{"compound": "titanium vanadium oxide TiVO4", "space_group": "P-421m, tetragonal", "system": "+0.5% biaxial strain in the (001) plane", "method": "PBEsol", "magnetic moment [μ_B/atom]": 0.17}
{"compound": "Cr2OSCl2", "space_group": "Pmm2, orthorhombic", "method": "rev-vdW-DF2", "magnetic moment [μ_B/atom]": 1.00}
{"compound": "manganese metatitanate-I", "method": "SCAN", "magnetic moment [μ_B/atom]": 0.00}
{"compound": "intermetallic MnAu", "space_group": "Pm-3m, cubic", "system": "on the lattice of MnZn", "method": "PBEsol", "magnetic moment [μ_B/atom]": 1.76}
{"compound": "intermetallic MnFeCo3Pd3", "space_group": "P4mm, tetragonal", "method": "PBE", "magnetic moment [μ_B/atom]": 1.61}
{"compound": "thallium sodium nickel fluoride TlNaNiF4", "space_group": "I4mm, tetragonal", "method": "r2SCAN", "magnetic moment [μ_B/atom]": 0.29}
{"compound": "sodium vanadium chloride Na2V3Cl8", "space_group": "R-3m, rhombohedral", "method": "PBEsol", "remark": "not the ground state", "magnetic moment [μ_B/atom]": 0.69}
{"compound": "cobalt monoaluminide (CoAl)", "space_group": "P-6m2, hexagonal", "method": "PBE", "magnetic moment [μ_B/atom]": 0.37}
{"compound": "vanadium zirconium selenide VZrSe4", "system": "free-standing 2D crystal, +2.4% biaxial strain in its plane", "method": "PBEsol", "magnetic moment [μ_B/atom]": 0.18}
{"compound": "manganese disulphide (MnS2)", "space_group": "Fd-3m, cubic", "method": "PBE", "magnetic moment [μ_B/atom]": 0.95}
{"compound": "CrGe2S3", "space_group": "Immm, orthorhombic", "system": "+1.2% uniaxial strain along [001]", "method": "PBEsol", "magnetic moment [μ_B/atom]": 0.67}
{"compound": "manganese aluminum arsenide Mn2AlAs3", "space_group": "P-6m2, hexagonal", "system": "at 6 GPa", "method": "PBEsol", "remark": "doubtful: the run may have ended in a false, metastable or unconverged electronic or spin state", "magnetic moment [μ_B/atom]": 0.85}
{"compound": "barium nickel fluoride Ba2Ni3F10", "space_group": "C2/m, monoclinic", "method": "r2SCAN", "magnetic moment [μ_B/atom]": 0.00}
{"compound": "europium nickel arsenide EuNi2As2", "space_group": "I4/mmm, tetragonal", "system": "+1.6% biaxial strain in the (001) plane, other dimensions held", "method": "PBE", "magnetic moment [μ_B/atom]": 1.36}
{"compound": "Nd2PdO4", "space_group": "I4/mmm", "method": "r2SCAN", "magnetic moment [μ_B/atom]": 0.88}
{"compound": "BVGe2", "space_group": "R3m", "method": "r2SCAN+rVV10", "remark": "not the ground state", "magnetic moment [μ_B/atom]": 0.92}